First-principles data

formula & symmetry & system & method & remark & result & measured \\
\hline
PrRh2P & Cmcm & - & r2SCAN & - & volume per atom 18.0 Å³/atom & - \\
AuAsS & Pca2₁ & - & r2SCAN+rVV10 & - & interband spacing to the next-higher band at the electron band edge 0.39 eV; smallest energy separation to the next band among states near the valence band maximum 0.46 eV; hole effective mass in the lightest direction 0.34 m₀; maximum eigenvalue of the hole effective-mass tensor 1.63 m₀; depth of the highest opposite-spin valence state below the valence band maximum 0.00 eV; energy separation between the highest and second-highest valence bands at the VBM k-point 0.85 eV & - \\
Ti₃GaC₂ MAX phase & - & - & r2SCAN & - & K0 173 GPa & - \\
V₃Zn (321) & Pm3̄n & - & r2SCAN & - & surface energy σ 2.31 J m⁻² & - \\
monoclinic Ga2S3 & Cc & - & r2SCAN & - & mass density 3.56 g/cm^3; energy above the lowest-energy combination of other phases -32 meV per atom; cohesive energy (E_coh) 3.70 eV/atom & density = 3.7 g/cm³, cohesive energy = 3.92 eV per atom (heats of formation) \\
Ni₂ZrGe & Pnma & - & r2SCAN & - & formation energy per atom -0.60 eV/atom & - \\
Mg2MnF6 & P-31m & - & Boltzmann equation in r2SCAN+U+rVV10 & - & κC/(κP + κC) at T = 300 K (r2SCAN+U phonon BTE) 4.78 %; mean phonon Γ/ω at 300 K (r2SCAN+U BTE) 1.62 % & - \\
Tm₃Au₃Sb₄ & I4̄3d & temperature: 300 & Boltzmann equation in PET-OMat, on a structure that the potential relaxed and DFT didn't & - & off-diagonal fraction κOD/κL at 300 K (phonon Boltzmann transport, MLFF) 12.94 %; τ_4ph⁻¹/τ_tot⁻¹ for heat-carrying phonons at T = 300 K (machine-learned potential, Boltzmann equation) 8.5 %; phonon MFP at 50% of cumulative κL at 300 K from the Boltzmann transport equation with an MLIP 28.6 nm; a-axis lattice thermal conductivity at 300 K (BTE, machine-learned potential) 0.94 W/m·K; κL along b at 300 K (BTE, MLIP) 0.94 W/m·K; c-axis κ_lat at 300 K from Boltzmann transport with a machine-learned force field 0.94 W/m·K & - \\
Sc₆Zr₂O & C2/m & - & r2SCAN & - & volume per atom 21.3 Å³/atom & - \\
Li6Cd3In & P21/m & - & r2SCAN & - & spin polarization of the current (negative for minority spin) 0.00 %; smallest principal plasma frequency 4.28 eV; ωp (maximum over directions) 5.66 eV; bulk resistivity times mean free path, ρ0λ 16.0 10⁻¹⁶ Ω m²; resistivity–mean free path product along the most favorable axis 12.9 10⁻¹⁶ Ω m²; highest ρλ among the transport axes 21.0 10⁻¹⁶ Ω m² & - \\
CaNi5Si2 & Immm & - & r2SCAN & - & mass density 6.13 g/cm^3; energy above the lowest-energy combination of other phases 35 meV per atom; cohesive energy (E_coh) 4.79 eV/atom; total DOS at the Fermi energy 0.51 per eV per atom & - \\
Cu₁₁Mn₁₃O₃₂ & C2/m & - & r2SCAN+U & - & formation energy per atom -1.50 eV/atom & - \\
Cu₂MgGeTe₄ & I4̄2m & - & r2SCAN+rVV10 & - & calculated energy band gap 0.35 eV & - \\
RuSi₂ & Cmce & temperature: 300, mass of: Ru, mass: 55.8 & Boltzmann equation in r2SCAN, with Ru's mass set to 55.8 & - & r2SCAN Boltzmann-transport lattice thermal conductivity κ_lat at 300 K, averaged over x, y and z, with the mass of one element artificially changed 24.29 W/m·K; largest eigenvalue of κ_lat (r2SCAN, phonon BTE, T = 300 K, one element's mass altered) 25.36 W/m·K; r2SCAN BTE phonon thermal conductivity κph in the direction of poorest heat conduction at 300 K, with one element assigned a different mass 23.40 W/m·K; ratio of maximum to minimum directional lattice thermal conductivity at 300 K from the Boltzmann transport equation with r2SCAN and an altered atomic mass for one element 1.08; κ_lat (avg., isotopically pure, 300 K, r2SCAN-BTE, mass of one element modified) 25.80 W/m·K; r²SCAN BTE mode-averaged phonon linewidth normalized by frequency at 300 K with mass substitution on one element 0.31 % & - \\
Sc3Al5O12 & Ia-3d & - & HSE06+D3 & without LO-TO splitting & highest-frequency Γ mode without LO–TO splitting 951 1/cm & - \\
ordered Mg₀.₄Hg₀.₂Zn₀.₄Se & C2 & temperature: 300, mass of: Hg, mass: 65.4 & Boltzmann equation in r2SCAN, with Hg's mass set to 65.4 & - & relative coherence contribution to the lattice thermal conductivity at 300 K (BTE, r2SCAN, one element's mass changed) 2.54 %; four-phonon scattering fraction for heat-carrying modes at 300 K from the Boltzmann transport equation with r2SCAN and an altered atomic mass for one element 20.8 %; phonon MFP at 50% κL accumulation at 300 K from the r2SCAN BTE with the atomic mass of one element modified 117.4 nm; BTE-calculated LTC along the a axis at 300 K using r2SCAN with one element assigned a different mass 4.43 W/m·K; b-axis lattice thermal conductivity at 300 K (BTE, r2SCAN) with the atomic mass of one element changed 4.59 W/m·K; lattice thermal conductivity along the c axis at 300 K (BTE, r2SCAN, one element's mass modified) 4.33 W/m·K & - \\
In3TaO7 & P-1 & - & HSE06 & - & volume per atom 12.3 Å³/atom & - \\
lithium gallium selenide & Pna2₁ & - & r2SCAN+rVV10 & - & K0 41 GPa & - \\
ZnIn₂SeS₃ & P2/m & - & r2SCAN & - & formation energy per atom -0.81 eV/atom & - \\
Pr₂Pt₂In & P4/mbm & - & PBEsol & - & mass density 11.13 g/cm^3; energy above the lowest-energy combination of other phases 35 meV per atom; total DOS at the Fermi energy 0.63 per eV per atom & - \\
Bi₂O₂(SO₃) & P1 & - & r2SCANh & - & static εr 33.8 & - \\
W₃Al₂Si₄ & C2 & - & r2SCAN & - & formation energy per atom -0.27 eV/atom & - \\
Y₄O₄S₃ & Amm2 & - & r2SCAN & - & magnetization M 0.00 Bohr magnetons per atom & - \\
Nb5Se2 & I4/mmm & - & rev-vdW-DF2 & - & magnetization M 0.00 Bohr magnetons per atom & - \\